hydrogenation of the surface acac ligand to Hacac* by CH₃OH*, leaving CH₃O*, on Rh(100), Hacac: acetylacetone (enol), acac: acetylacetonate by harmonic transition-state theory on r2SCAN+rVV10//rev-vdW-DF2 (remark: the same calculation in rev-vdW-DF2 missed its lab check on barriers; close to its periodic image, so may depend on the cell's size; a lower minimum lies just before the saddle) -> log10 of the forward rate constant in s⁻¹ at 200 °C, per site at unit coverages 12.0, log10 of the forward rate constant in s⁻¹ at 300 °C, per site at unit coverages 11.8, log10 of the forward rate constant in s⁻¹ at 400 °C, per site at unit coverages 11.6
amorphous In-Zn-O (In:Zn = 1:2) containing one interstitial N₂ molecule, averaged over sites neighbouring voids by HSE06 (relaxed in HSE06) + transition-state theory with r2SCAN prefactors (remark: a learned potential made the glass; not checked against measurements; a lower hop is often missed; one hop doesn't show how mobile it is) -> log10 k for the minimum-barrier hop of N₂ to a new site (k in s⁻¹), q = 0, at 100 °C -9.6, log10 k for the minimum-barrier hop of N₂ to a new site (k in s⁻¹), q = 0, at 250 °C -3.1, log10 k for the minimum-barrier hop of N₂ to a new site (k in s⁻¹), q = 0, at 400 °C 0.5
C substituting for O, with F added, near the a-SiO₂/a-InGaZnO₄ interface, 5.4 Å from interface 1 on the amorphous InGaZnO₄ side by HSE (remark: one site in one model; one charge is only metastable; the glass itself may hold the carrier; includes a wider rearrangement of the stack; an unsure charge correction; this method missed its lab check) -> defect level (+5/+3) above EV of a-InGaZnO₄ 2.89 eV
amorphous Ga2O3, O atom (bonded to 3 Ga; 3.29 Å from the defect) at an O vacancy (charge +2; the missing O was bonded to 3 Ga; nearest metals Ga at 2.0 Å, Ga at 2.2 Å, Ga at 2.6 Å, Ga at 3.1 Å and Ga at 3.4 Å) by LAK on r2SCAN geometries (remark: such values missed their lab check; a learned potential made the glass) -> ¹⁷O quadrupolar coupling constant C_Q 4.54 MHz
V impurity at the (101̄2) symmetric tilt boundary with [12̄10] tilt axis in hexagonal close-packed Ru, one solute per 0.69 nm² of boundary area by GGA-PBEsol (remark: only its sign in r2SCAN was checked against measurements) -> Rice-Wang strengthening energy per solute atom (positive = strengthening, negative = embrittling), solute left at its as-cleaved site 0.29 eV
4H-SiC, nearest-neighbor Si_C–Sc_Si pair, 4H polytype, charge +3, Cs symmetry, atom: the defect's Si, with 4 C, 1 Sc and 3 Si as neighbours by r²SCAN -> on-site force constant along the stiffest axis (all other atoms fixed) 33.3 eV/Å², middle eigenvalue of the on-site force-constant matrix with all other atoms held fixed 29.2 eV/Å², self-force constant along the softest principal axis with the rest of the lattice frozen 23.6 eV/Å²
amorphous indium gallium zinc oxide with an atomic ratio of In:Ga:Zn = 2:1:2, 12 O atoms (those within 4 Å of the defect) at interstitial H (charge -1; as H on metal; nearest metals Ga at 1.6 Å, Ga at 1.9 Å, Zn at 3.1 Å, In at 3.1 Å and Ga at 3.4 Å) by r²SCAN (remark: not checked against measurements; a learned potential made the glass; usually not the lowest form at this charge; includes a lasting rearrangement of the glass; without the cell's charged background, about 0.2 eV higher per unit of positive charge) -> mean O 1s ΔBE (initial state, same atoms, defective minus defect-free) 0.04 eV
a-InZnO (In:Zn = 1:3), O atom (of a hydroxyl; neighbours Zn at 2.01 Å (which has 4 O), Zn at 2.01 Å (5 O), Zn at 2.04 Å (4 O); H at 0.971 Å; 0.97 Å from the defect) at interstitial H (charge +1; as a hydroxyl; nearest metals Zn at 2.2 Å, Zn at 2.3 Å, Zn at 2.5 Å, Zn at 2.7 Å and Zn at 2.7 Å), broadening of 1 eV, energy axis shifted so the ZnO peak matches experiment by r2SCAN with half a core hole (remark: such values missed their lab check; a learned potential made the glass) -> O K-edge onset energy (σ = 0.25 Mb) 533.98 eV, spectral centroid Ec of the oxygen K-edge absorption in the range 528 to 548 eV 540.33 eV, photon energy of the 1st of 4 absorption maxima at the oxygen K edge 536.2 eV, O K-edge photoabsorption peak location (no. 2 of 4) 538.3 eV, energy of the 3rd of 4 absorption maxima at the oxygen K edge 540.6 eV, O K-edge XAS peak position (4th of 4 peaks) 545.3 eV
monoclinic HfO₂(010) with platinum(111) top and bottom electrodes, Pt atom (bonded to 9 Pt at 2.69 to 2.84 Å; 2.7 Å from the defect's centre; in the electrode's outer plane) at F on O's site (2.4 Å into the monoclinic HfO2(010) from the electrode's outer plane) in a stack by PBEsol ΔSCF on r2SCAN geometries (remark: atoms' shifts narrowly missed their lab check; one small model of the interface) -> ΔBE (Pt 4f, same atom, with defect minus without) -0.42 eV, Pt 4f chemical shift due to initial-state effects, relative to the same atom in the defect-free system -0.40 eV, final-state contribution to the Pt 4f core-level shift relative to the same atom without the defect -0.02 eV
clean GaAs(110) surface after uptake of 17.7 O atoms/nm², reaction H2O(g) → O(surface) + H2(g), 1.35 nm² surface cell by (RPA+rSE)@PBEsol//r2SCAN+rVV10 (remark: r2SCAN+rVV10 missed its lab check on metals; a rebuilt layer, which a real surface needn't reach) -> mean energy change of the reaction on going from zero to this coverage -0.32 eV
Ge(111), with one H on each top Ge atom, etch step (*Ge)SiCl3 + HCl(g) → *GeH + SiCl4(g) (HCl breaking the last Si-Ge back bond), 1.25 nm² cell by HSE06-D3(BJ)//r2SCAN+rVV10 (remark: r2SCAN+rVV10 missed its lab check on barriers) -> E_act (adsorbed reactants → TS) 2.10 eV, transition-state energy relative to the separated reactants 1.86 eV, reverse barrier from the adsorbed products 2.28 eV, overall energy barrier (largest increase from any state to a subsequent one, including desorption) 2.10 eV
bare hexagonal La₂O₃(0001), etch step *La + *OH + HF(g) → *La-F + H2O(g) (HF turning OH into H2O; once the site has reacted with 1 HF), 1.20 nm² surface cell by r2SCAN+rVV10 -> product La-F bond length (new bond) 2.72 Å
interstitial Ni in amorphous AlN, mean over the most stable site of each cell by PBEsol on r2SCAN geometries (remark: not checked against measurements; a learned potential made the glass) -> ε(+2/+1) − Ev 0.41 eV, ε(+1/0) − Ev 0.63 eV
a shorted capacitor of tetragonal (P4mm) PbZr0.5Ti0.5O3 (001) between Cr(001) electrodes, 16 cation planes thick, ending in (Zr,Ti)O2 below and PbO above, ordered alloy, bcc Cr strained to fit the film, abrupt single-domain model, polarized toward the top interface by r2SCAN+rVV10 (remark: not checked against measurements) -> Pz(E = 0) of the mid-film structure 83.8 μC/cm2, εzz at the film center (relative to bulk at the same in-plane lattice) 0.0 %, bulk-averaged out-of-plane polar cation–anion offset Δz_bulk 0.42 Å
ZnEt2 adsorbed on hydroxylated α-Al2O3(1-102), with 4.1 terminal OH and 4.1 bridging OH per nm², undissociated, 0.82 molecules/nm² by r2SCAN+rVV10 -> Bader charge on the adsorbate (net, positive for electron loss) -0.07 e, E_vac(after adsorption) − E_vac(before adsorption) 0.14 eV
ordered Hf₀.₅Zr₀.₅O₂ in Pc, monoclinic, La_Zr, spin magnetic moments of 2 and 1 μB in charge states +1 and 0, respectively by DD-r2SCAN (remark: the same atoms are lower as another defect; such values missed their lab check) -> effective phonon energy at charge +1, +1/0 configuration coordinate 30 meV, energy released on relaxing charge state 0 from the equilibrium geometry of charge state +1 to its own 1.39 eV, mean number of phonons emitted (Huang–Rhys factor) on relaxing in charge state 0 from the charge +1 geometry 37, effective phonon energy at charge 0, +1/0 configuration coordinate 32 meV, luminescence band width at 0 K for capture of an electron by the defect with charge +1 0.58 eV
reaction SiH(SiH₃)₂-SiH₃ + OH⁻ (Si-Si cleavage, aqueous, Si cluster model), no added explicit water, 1 mol L⁻¹ etchant, associative reaction path by r2SCAN-D4/SMD//B3LYP-D4 (remark: this method missed its lab check; with so few waters the separated reactants lie too high, so the etchant seems too reactive) -> ΔGPC relative to isolated reactants (T = 25 °C) -80.5 kJ mol⁻¹
hydroxylated (001) face of anatase-phase TiO₂ bearing 4.7 terminal OH groups per square nanometer, surface Ti atom (bonded to 6 O; 1.5 Å below the adsorbate-free surface's top heavy atom) beside the adsorbed product of the step O-H* + Ti(OMe)4 → O-Ti(OMe)3* + MeOH, coverage = 0.78/nm2 by r2SCAN ΔSCF on r2SCAN+rVV10 geometries (remark: its lab check passed, but had no case like this; the real surface's full reconstruction is left out; the product may have lower forms; less sure for a transition metal in a compound) -> Ti 2p3/2 XPS shift due to initial-state effects, measured from the substrate's own peak -0.14 eV
the reaction SiH4* → SiH3* + H* on Si-terminated NiSi2(111) precovered with 5.2 CH2CHCH2 per nm², 1.15 nm² cell by harmonic transition-state theory on r2SCAN+rVV10//rev-vdW-DF2 (remark: the same calculation in rev-vdW-DF2 missed its lab check on clean surfaces' barriers; the layer has a lower arrangement that the search missed; the surface itself rearranges; the search may have missed a lower arrangement of the layer) -> common logarithm of the reaction probability per surface collision from the gas phase at 300 °C, layer blocking not included -12.9
a-InGaO (In:Ga = 1:5), O atom (bonded to 1 In and 2 Ga; 2.77 Å from the defect) at an O vacancy holding one H (charge -1; as H on metal; the missing O was bonded to 3 Ga; nearest metals Ga at 1.8 Å, Ga at 1.8 Å, Ga at 2.0 Å, Ga at 3.3 Å and Ga at 3.6 Å) by r²SCAN (remark: not checked against measurements; a learned potential made the glass; metals trap two of the electrons, and in HSE06 such forms are almost never as stable as charge +1; without the cell's charged background, about 0.2 eV higher per unit of positive charge; with the core hole its sign may differ) -> initial-state O 1s binding energy relative to the average for oxygen in the defect-free film -0.39 eV, initial-state oxygen 1s core-electron binding energy minus that of the same atom without the defect -0.12 eV
hexagonal NbSi₂ in P6₂22, hexagonal, unsupported 0.78-nm-thick nanosheet with (101̄1) faces, made, 20 atomic planes thick, silicon outermost on each side, initially 0.67 Å from the silicon plane beneath, conduction along [112̄3̄] at 300 K by RPBE on rescaled r2SCAN geometries (remark: not checked against measurements; partly reconstructed from the ideal cut) -> conductance per unit width in the ballistic limit 1.74 G₀/nm, ballistic conductance per unit area 0.171 ×10¹⁵ S/m², bulk-normalized ballistic conductance per area 0.466, bulk-normalized conductivity (CRTA, same τ as bulk) 0.202
gaseous OtBu, name: tert-butoxyl radical by G0W0@ωB97X-D3(BJ)//ωB97X-D3(BJ) (remark: not checked against measurements) -> ionisation energy of occupied level 19, counted from the highest, degenerate levels grouped 31.7 eV
Ru_3/SiO₂(101) (α-cristobalite, 2.4 OSiMe3 nm⁻², 2.4 OH nm⁻²), unreacted on the surface by rev-vdW-DF2 (remark: the same calculation in r2SCAN+rVV10 missed its lab check; may include a change of the surface itself; an atom lies within the surface; rests on an intact structure that is metastable against reacting with the surface; the flat form isn't level) -> relative energy of the upright or heaped isomer with respect to the flat-lying isomer -0.01 eV
stibnite (Sb₂S₃), Zr_Sb, 4c Wyckoff site, 5 S neighbors at an average of 2.70 Å, chemical potentials referenced to the elemental phases (Δμi = 0) by HSE (remark: a lower state may be missing; a hybrid suits this metal reservoir poorly; not checked against measurements) -> formation energy (EF = Eg/2) -3.91 eV, stable charge state q at midgap EF 1 e, ΔEf(q = +1) with the Fermi energy at the VBM -4.83 eV, ΔEf(q = -1) with the Fermi energy at the VBM -1.98 eV